Simulation summary

[r2SCAN] orthorhombic Ba2 Ga1 In1 O5 in Cmc2₁: calculated band gap = 2.76 eV
[r2SCAN+rVV10] rhombohedral Ba1 P2 Sn2 in R3̄m: calculated band gap = 0.00 eV
[HSE06] monoclinic Cu3 P11 in Cm: calculated band gap = 1.39 eV
[r2SCAN] Rb3TmNb2O8 in P-3m1 (remark: 4f levels left out): calculated band gap = 4.93 eV
[HSE06] monoclinic Br7 Ga3 Hf1 in Cm: calculated band gap = 3.09 eV
[HSE06] hexagonal N2 S1 Y3 in P6₃/mmc: calculated band gap = 0.00 eV
[r2SCAN] tetragonal N4 Ta1 Zr4 in I4/m: calculated band gap = 0.00 eV
[HSE06] tetragonal Br1 Cu1 I1 O2 Sr2 in I4mm: calculated band gap = 2.50 eV
[HSE06] trigonal Ag1 Cl6 K1 Te1 in P312: calculated band gap = 3.66 eV
[HSE06] tetragonal Np1 Te2 in P4/nmm: calculated band gap = 0.00 eV
[HSE06] tetragonal zirconium fluoride in I4₁/amd: calculated band gap = 8.06 eV
[HSE06] monoclinic Bi6 O16 P2 Zr1 in C2: calculated band gap = 4.08 eV
[HSE06] monoclinic K3 La1 S6 Sm2 in C2/m (remark: 4f levels left out): calculated band gap = 3.27 eV
[HSE06] monoclinic Cu2 F8 Na1 in C2/m: calculated band gap = 0.00 eV
[HSE06] orthorhombic Cs2 Mg1 S2 in Ibam: calculated band gap = 3.85 eV
[r2SCAN+rVV10] trigonal Br6 Cd1 In1 K1 in P3̄1c: calculated band gap = 3.24 eV
[HSE06] monoclinic Co1 Cu1 Pd6 in C2/m: calculated band gap = 0.00 eV
[HSE06] NHS2O4Cl2 in P21/c: calculated band gap = 5.95 eV
[r2SCAN+rVV10] monoclinic Ce2 K3 Na1 S6 in C2/m: calculated band gap = 1.56 eV
[HSE06] hexagonal Ge1 Li8 O6 in P6₃cm: calculated band gap = 5.50 eV
[HSE06] rhombohedral O9 Te4 in R3̄: calculated band gap = 3.57 eV
[HSE06] orthorhombic potassium perbromate in Pnma: calculated band gap = 5.64 eV
[HSE06] Al(TeO3)F in P21/c: calculated band gap = 5.48 eV
[r2SCAN] tetragonal As1 O6 Pd2 in P4₂/mnm: calculated band gap = 0.00 eV
[r2SCAN] orthorhombic Al4 Fe1 Rh1 Y2 in Amm2: calculated band gap = 0.00 eV
[HSE06] orthorhombic Ba2 Bi1 Sb1 Zn1 in Cmc2₁: calculated band gap = 0.56 eV
[r2SCAN] cubic thulium in Fm3̄m (remark: 4f levels left out): calculated band gap = 0.00 eV; vs observed: Tm (phase not stated): band gap 0 eV (metallic, no gap)
[HSE06] monoclinic La4 Pd1 Se3 in P2/c: calculated band gap = 0.00 eV
[HSE06] monoclinic F6 Mg1 Nb1 in C2/m: calculated band gap = 2.34 eV
[HSE06] trigonal Ba3 Fe2 Mn1 O8 in P3̄m1: calculated band gap = 2.41 eV
[r2SCAN] triclinic Ag1 F6 H1 K1 in P1: calculated band gap = 1.09 eV
[HSE06] triclinic (C₆H₁₀N₂)(ClO₄)₂ in P1̄: calculated band gap = 5.72 eV